Calculated properties

HSE06 predicts that the (11-20) surface of SrRuFeO6 (P312) (5.0 Å film) has a specific surface energy of 0.29 J/m2.
optB88-vdW predicts that the (10-11) surface plane of Ta5Ni8 intermetallic (R-3m) (4.1 Å thin film) (remark: doubtful: it includes the strain energy of another functional's geometry) has a specific surface energy of 2.79 J/m2.